DFT results

ordered Ge0.75Si0.25 in C2/m, +1.5% strain along [100], no Poisson relaxation by PBEsol (remark: doubtful: the gap is so narrow that the bands may be inverted) -> reciprocal of the direction-averaged inverse hole effective mass 0.071 m_0
monoclinic carbon tetrabromide in C2/c, pressure: 2 GPa by r²SCAN+D3(BJ) -> reciprocal of the direction-averaged inverse hole effective mass 4.476 m_0
K3Mg2F7 in I4/mmm, -3% biaxial strain in the (001) plane, other dimensions held by PBEsol -> reciprocal of the direction-averaged inverse hole effective mass 3.197 m_0, energy difference ΔE with respect to the unstrained lattice 14.39 meV atom⁻¹, average in-plane normal stress (+ tensile, − compressive) -5.380 GPa
Au3NbS3Se in R3m by r2SCAN -> reciprocal of the direction-averaged inverse hole effective mass 0.585 m_0
Sr3AsClBr2 in P4/mmm by LDA -> reciprocal of the direction-averaged inverse hole effective mass 0.357 m_0
high-pressure clinoenstatite (magnesium metasilicate) in C2/c, +5.4% [001]/[010] shear strain by TASK (remark: doubtful) -> reciprocal of the direction-averaged inverse hole effective mass 2.915 m_0
LiBrI6 in R-3m by PBEsol -> reciprocal of the direction-averaged inverse hole effective mass 1.528 m_0, isotropic shear modulus μ (Hill approximation) 5.58 GPa, E_Hill 14.98 GPa, elastic tensor component C11 24.77 GPa, elastic tensor component C12 9.21 GPa
C4H5N2O3P in P21/c, pressure: 4 GPa by HSE06+D3(BJ) (remark: doubtful) -> reciprocal of the direction-averaged inverse hole effective mass 3.527 m_0
Ba2LaNbO6 in C2/m, +4.5% [010]/[100] shear strain by r2SCAN (remark: doubtful) -> reciprocal of the direction-averaged inverse hole effective mass 1.968 m_0
Al2BNP2 in Cm by MS0 -> reciprocal of the direction-averaged inverse hole effective mass 0.421 m_0
ordered Ba0.25Sr0.75TiO3 in Amm2 by SG4 (remark: doubtful) -> reciprocal of the direction-averaged inverse hole effective mass 1.166 m_0
LaAuO2 in Pnnm, biaxial ε_∥ = +1%, (010) plane by HSE06 (remark: doubtful) -> reciprocal of the direction-averaged inverse hole effective mass 0.715 m_0
α-cristobalite silicon dioxide, +1.5% [001]/[110] shear strain by PBEsol+D3 -> reciprocal of the direction-averaged inverse hole effective mass 1.624 m_0
LiBi4Nb3O14 in C2/c, +3% [001]/[010] shear strain by r2SCAN -> reciprocal of the direction-averaged inverse hole effective mass 1.291 m_0, energy difference ΔE with respect to the unstrained lattice 2.074 meV atom⁻¹, σ_shear 1.619 GPa
C2H9N4O4P in Cc, at 1 GPa by rVV10 (remark: doubtful) -> reciprocal of the direction-averaged inverse hole effective mass 4.488 m_0
Cd3Sn2SeTe4 in Cm, with the lattice vectors of Pb3Sn2SeTe4 by PBEsol (remark: doubtful: the gap is so narrow that the bands may be inverted) -> reciprocal of the direction-averaged inverse hole effective mass 0.285 m_0